DFT results

Within r2SCAN with HSE06 band edges, Li(i) in palmierite-type barium orthophosphate (remark: further charges may be stable) is found to have an emission FWHM at room temperature for hole capture in charge state 0 of 0.52 eV.
Within r2SCAN with HSE06 band edges, vanadium incorporated on the Al sublattice in aluminum tetraoxycarbide (Al4CO4) (#36) (at (0, 0.4, 0.08), Wyckoff 4a) is found to have an emission FWHM at room temperature for hole capture in charge state 0 of 0.68 eV.
Within r2SCAN with HSE06 band edges, W on Nb's site in Sr4AlNbO8 (P21/c) is found to have an emission FWHM at room temperature for hole capture in charge state 0 of 0.59 eV.
Within r2SCAN with HSE06 band edges, Mg(Tm) in double perovskite Ba2TmNbO6 (remark: further charges may be stable) is found to have a FWHM at room temperature of the luminescence from electron capture by a centre of charge 0 of 0.67 eV.
Within HSE, Fe(i) in bixbyite scandia (remark: further charges may be stable) is found to have an emission FWHM at room temperature for hole capture in charge state +1 of 0.64 eV.
H(i) in CaSn2F6 (#2) was studied in r2SCAN+rVV10 with HSE06 band edges, where its emission FWHM at room temperature for hole capture in charge state -1 equals 0.63 eV.
Within r2SCAN with HSE06 band edges, O(i) in ilmenite-type magnesium metagermanate (#148) (remark: further charges may be stable) is found to have a FWHM at room temperature of the luminescence from electron capture by a centre of charge +1 of 0.80 eV.
Within r2SCAN with HSE06 band edges, O(i) in two-layer pseudowollastonite (calcium metasilicate) (#15) is found to have a FWHM at room temperature of the luminescence from electron capture by a centre of charge +1 of 0.87 eV.